Simulation summary

Calculations on a Zr3In/Cd2SeTe(001) Schottky contact with r2SCAN with HSE06 band edges (remark: this method failed its lab check) yield an n-type Schottky barrier of -0.34 eV and a p-type Schottky barrier of 1.44 eV. Calculations on an AuGa/Ge(111) Schottky contact with r2SCAN yield an interfacial energy γ of 0.57 J m-2. Calculations on LaSn3(110) (Pm-3m)/HfO2(100) (Pca2_1) with r2SCAN+rVV10 (remark: this method failed a lab check: work of separation) yield a work of separation of 0.95 J m-2. When Mg on GaN is measured, the Schottky barrier for electrons is 0.77 eV (n-type, ion sputtered and annealed, XPS) and the Schottky barrier for holes is 1.92 eV (ion sputtered and annealed surface, XPS). Calculations on a Mg/GaN(10-10) Schottky contact with r2SCAN with HSE06 band edges (remark: this method failed its lab check) yield an n-type Schottky barrier of 1.86 eV and a p-type Schottky barrier of 1.30 eV. With r2SCAN, we obtain for Hf2Au on AlAs(001) an interfacial energy γ of 0.61 J m-2. Calculations on P4/mbm Hf3Si2(111) on Pnnm RuP2(001) with r2SCAN+rVV10 yield a shortest interfacial contact distance of 2.28 angstrom and an interface dipole Δ of -0.98 eV. Calculations on I41/amd BaCu2O2(001) on F-43m AlP(110) with r2SCAN+rVV10 with HSE06 band edges yield an Ev(film) - Ev(substrate) of 0.53 eV and an Ec(film) - Ec(substrate) of 0.84 eV. With r2SCAN+rVV10, we obtain for MnAl(201) (P4/mmm)/Ta3N5(001) (Cmcm) a shortest interfacial contact distance of 1.91 angstrom and an interface dipole Δ of 0.98 eV. With r2SCAN+rVV10, we obtain for Fm-3m TaC(100) on P-3m1 HfS2(0001) a shortest interfacial contact distance of 2.71 angstrom and an interface dipole Δ of -1.54 eV. Calculations on ZnAl2S4(100) (Fd-3m) grown on HfZrO4(001) (P2_1) [ferroelectric hafnia (100)] with r2SCAN+rVV10 with HSE06 band edges yield an Ev(film) - Ev(substrate) of 1.49 eV and an Ec(film) - Ec(substrate) of -0.81 eV. Calculations on Re3Ni on amorphous HfO2 with r2SCAN (remark: a learned potential made the glass; this method failed a lab check: effective work function on HfO₂) yield an eWF of 4.188 eV. Calculations on the Sb(0001)–B-terminated YB2(0001) interface with r2SCAN+rVV10 (remark: this method failed its lab check) yield a work of separation of 1.60 J m-2, a metal–substrate work of adhesion Wa (not exceeding 2σ_metal) of 0.60 J m-2 and a contact angle θ of 0 degrees. Calculations on Pm-3m CoAl(111) on P63/mcm Sc5Si3(0001) with r2SCAN+rVV10 yield a work of separation of 4.12 J m-2, a shortest interfacial contact distance of 2.20 angstrom and a contact potential difference (CPD) of 0.27 eV. Calculations on crystalline Ta3TiN4 on amorphous ZrO2, interfacial oxygen 2 nm⁻² with r2SCAN (remark: a learned potential made the glass; this method failed its lab check) yield an eWF of 3.951 eV. With r2SCAN+rVV10 with HSE06 band edges, we obtain for the Rh(111)–quartz-structured SiO2(0001) interface an n-type Schottky barrier of 2.84 eV. Calculations on WSi2(101) (I4/mmm)/CuAlSe2(101) (I-42d) with r2SCAN+rVV10 yield a shortest interfacial contact distance of 2.27 angstrom and an interface dipole Δ of 0.49 eV.